compound, case, method, remark, result
RuH(PF3)_ads on ruthenium (0001), -, r2SCAN+rVV10//rev-vdW-DF2, the same calculation in rev-vdW-DF2 missed its lab check; a bond is so stretched that an adsorbate may be little more than its pieces; a ligand is bound by another atom than usual, "formation energy (against Ru(s), HF(g), PH3(g) and H2(g)) -2.81 eV"
Ta(N(CH3)2)3(NH) adsorbed on N-terminated ε-TaN(10-11), -, RPBE//rev-vdW-DF2, the same calculation in rev-vdW-DF2 missed its lab check, "formation energy (against Ta(s), CH4(g), NH3(g) and H2(g)) 3.89 eV"
Mo(PF3)5 on N-precovered Mo(110) (4.6 N/nm²), 1.75 nm² cell, RPBE//rev-vdW-DF2, "the same calculation in rev-vdW-DF2 missed its lab check on clean surfaces; the layer rearranges into a higher form than its reference, and a lower one may exist; an adsorbed state may be short-lived; the search may have missed a lower arrangement of the layer", "formation energy (against Mo(s), HF(g), PH3(g) and H2(g)) -5.24 eV"
CH3CH2CH adsorbed on Mo/N-terminated β-Mo2N(001), -, r2SCAN+rVV10//rev-vdW-DF2, the same calculation in rev-vdW-DF2 missed its lab check, formation energy (against CH4(g) and H2(g)) 1.75 eV
near-interface carbon interstitial in SiO2/4H-SiC(1-100), "1.1 Å into the amorphous SiO2 from interface 1, bonded to 1 C + 1 O at charge +2, bonded to 1 O + 2 Si at charge -2, Fermi level at the VBM of 4H-SiC, against graphite", HSE, one site in one model; includes a wider rearrangement of the stack; not checked against measurements, formation energy (charge -1) 6.49 eV
adsorbed AlCl4 on Al-terminated θ-CuAl2(001), -, RPBE//rev-vdW-DF2, "the same calculation in rev-vdW-DF2 missed its lab check; some starts fell apart, so it may be short-lived", "formation energy (against Al(s), HCl(g) and H2(g)) -5.17 eV"
Cl on O's site in amorphous InGaZnO4, "at an O site originally bonded to Ga at 1.93 Å, Zn at 1.95 Å, Ga at 1.97 Å, Fermi level at the conduction band minimum, against ½Cl2 and ½O2", r²SCAN, a learned potential made the glass; not checked against measurements; one site in one model, formation energy (charge +1) 0.69 eV
CH3CHCH on the N/Ti-terminated (100) surface of TiN, -, rev-vdW-DF2, this method missed its lab check, formation energy (against CH4(g) and H2(g)) 3.13 eV
Ti(CH3C(CH3)O) adsorbed on Si-terminated C49-TiSi2(021) (axes a < c < b), -, r2SCAN+rVV10//rev-vdW-DF2, the same calculation in rev-vdW-DF2 missed its lab check, "formation energy (against Ti(s), CH4(g), H2O(g) and H2(g)) 0.31 eV"
an O vacancy holding two H in amorphous In-Ga-Zn oxide (In:Ga:Zn = 1:4:1), "mean over sites, Fermi level at the conduction band minimum, against ½O2 and ½H2", DD-PBE0, a learned potential made the glass; not checked against measurements, formation energy (charge +2) 4.65 eV; formation energy (charge 0) 4.05 eV
Al(CH3CH(CH2)CH3)(Me-amd) adsorbed on Al/Co-terminated CoAl(110), "Me-amd: N,N'-dimethylacetamidinate", RPBE//rev-vdW-DF2, the same calculation in rev-vdW-DF2 missed its lab check, "formation energy (against Al(s), CH4(g), NH3(g) and H2(g)) 7.02 eV"
Rh(C2H4)2_ads on rhodium (211), -, r2SCAN+rVV10//rev-vdW-DF2, "the same calculation in rev-vdW-DF2 missed its lab check; a pose with a barely broken bond is lower; some starts fell apart, so it may be short-lived; the slab's lower magnetic state isn't used", "formation energy (against Rh(s), CH4(g) and H2(g)) 2.38 eV"
CH2NC adsorbed on CsCl-type RuSi(110) with Ru/Si termination, -, r2SCAN+rVV10//rev-vdW-DF2, the same calculation in rev-vdW-DF2 missed its lab check, "formation energy (against CH4(g), NH3(g) and H2(g)) 3.99 eV"
Co(CH2CHCH2)(CO) on Co/Si-terminated CoSi(100) with 12.8 preadsorbed Si atoms per nm², 1.17 nm² cell, rev-vdW-DF2, this method missed its lab check on clean surfaces, "formation energy (against Co(s), CH4(g), H2O(g) and H2(g)) 3.47 eV; change in adsorption energy from the clean surface (positive if weaker) 0.32 eV"
SiI2OC(CH3)(CHC(CH3)(O)) adsorbate on the Si-terminated PtSi(011) slab (bulk lattice constants b < a < c), -, RPBE//rev-vdW-DF2, the same calculation in rev-vdW-DF2 missed its lab check, "formation energy (against CH4(g), H2O(g), SiH4(g), HI(g) and H2(g)) 3.41 eV"
F on O's site in amorphous In-Ga-Zn oxide (In:Ga:Zn = 2:1:2), "at an O site originally bonded to Zn at 2.01 Å, In at 2.08 Å, In at 2.19 Å, In at 2.24 Å, Fermi level at the conduction band minimum, against ½F2 and ½O2", HSE06 (relaxed in HSE06), "a learned potential made the glass; not checked against measurements; one site in one model; the ion has left its site, so it's more like an interstitial near a neutral vacancy", formation energy (charge -1) 0.48 eV
CF3C(O)2CHC(CF3)O_ads on iridium (211), -, RPBE//rev-vdW-DF2, the same calculation in rev-vdW-DF2 missed its lab check, "formation energy (against H2O(g), CH4(g), HF(g) and H2(g)) 12.00 eV"
Si-terminated HfSi(210) slab with SiI3 adsorbed (bulk axes b < c < a), -, r2SCAN+rVV10//rev-vdW-DF2, "the same calculation in rev-vdW-DF2 missed its lab check; an adsorbate has partly split; some starts fell apart, so it may be short-lived", "formation energy (against HI(g), SiH4(g) and H2(g)) -4.63 eV"
H interstitial in amorphous In-Ga-Zn-O (In:Ga:Zn = 2:2:1), "mean over 4 sites with 2 In + 1 Zn around the hydroxyl's O, Fermi level at the conduction band minimum, against ½H2", HSE, a learned potential made the glass; not checked against measurements, formation energy (charge +1) -0.93 eV
Cl_i in a-In-Ga-O (In:Ga = 3:1), "at a site where it rests at charge -1 as a chloride ion, with Cl bonded to In at 2.54 Å, In at 2.60 Å, In at 2.90 Å, Fermi level at the conduction band minimum, against ½Cl2", HISS, a learned potential made the glass; not checked against measurements; one site in one model, formation energy (charge -1) -0.11 eV
cyclo-CCHCHCHCHCH adsorption structure on W(110), -, r2SCAN+rVV10//rev-vdW-DF2, the same calculation in rev-vdW-DF2 missed its lab check, formation energy (against CH4(g) and H2(g)) 5.12 eV
SiFI adsorbed on Si-terminated CoSi2(111), -, r2SCAN+rVV10//rev-vdW-DF2, the same calculation in rev-vdW-DF2 missed its lab check, "formation energy (against HF(g), SiH4(g), HI(g) and H2(g)) -3.02 eV"
H_i near the o-Hf0.5Zr0.5O2(100)/a-SiO2 interface, "4.1 Å into the orthorhombic Hf0.5Zr0.5O2 from interface 1, bonded to 1 O at charge +1, bonded to 1 Hf + 1 Zr at charge -1, Fermi level at the VBM of orthorhombic Hf0.5Zr0.5O2, against H2 molecules", r²SCAN, one site in one model; not checked against measurements, formation energy (charge +1) -1.92 eV; formation energy (charge -1) 4.21 eV
N_O in amorphous In-Ga-Zn-O (In:Ga:Zn = 3:1:2), "mean over 3 sites with 2 In + 1 Ga + 1 Zn around the defect's anion, Fermi level at the conduction band minimum, against ½N2 and ½O2", HSE, "a learned potential made the glass; not checked against measurements, and a related check on crystals missed", formation energy (charge -1) 3.71 eV
MoH2Cp adsorbed on Si-terminated Mo5Si3(110), -, rev-vdW-DF2, this method missed its lab check, "formation energy (against Mo(s), CH4(g) and H2(g)) 3.54 eV"
O interstitial in amorphous In-Ga-Zn-O (In:Ga:Zn = 1:1:4), "mean over 3 sites with 1 In + 3 Zn around the defect's anion, Fermi level at the conduction band minimum, against ½O2", HSE, "a learned potential made the glass; not checked against measurements, and a related check on crystals missed", formation energy (charge -2) -1.26 eV
Sc(CH3C(CH2)CH3)Br2 adsorbed on Al/Sc-terminated Al3Sc(111), -, optB88-vdW//rev-vdW-DF2, the same calculation in rev-vdW-DF2 missed its lab check, "formation energy (against Sc(s), HBr(g), CH4(g) and H2(g)) -3.10 eV"
SiHCl2 on Si-terminated h-MoSi2(10-11), -, r2SCAN+rVV10//rev-vdW-DF2, "the same calculation in rev-vdW-DF2 missed its lab check; some starts fell apart, so it may be short-lived", "formation energy (against HCl(g), SiH4(g) and H2(g)) -2.35 eV"
SiHI2 adsorbed on Si-terminated NiSi2(111), -, RPBE//rev-vdW-DF2, the same calculation in rev-vdW-DF2 missed its lab check, "formation energy (against HI(g), SiH4(g) and H2(g)) -1.54 eV"
O-site F in amorphous Ga-Zn mixed oxide ([Ga]:[Zn] = 5:1), "at an O site originally bonded to Ga at 1.79 Å, Ga at 1.88 Å, Ga at 1.91 Å, Fermi level at the conduction band minimum, against ½F2 and ½O2", r²SCAN, a learned potential made the glass; not checked against measurements; one site in one model, formation energy (charge +1) 0.72 eV; formation energy (charge -1) -0.15 eV
cyclo-[CH2CH2CHCHCH] on Al-terminated RuAl(100), -, optB88-vdW//rev-vdW-DF2, the same calculation in rev-vdW-DF2 missed its lab check, formation energy (against CH4(g) and H2(g)) 4.12 eV
TiF2 on the Si/Ti-terminated (0001) surface of Ti5Si3, -, r2SCAN+rVV10//rev-vdW-DF2, "the same calculation in rev-vdW-DF2 missed its lab check; run without spin, with rev-vdW-DF2's change with spin added; the program warned about an electronic state", "formation energy (against Ti(s), HF(g) and H2(g)) -4.92 eV"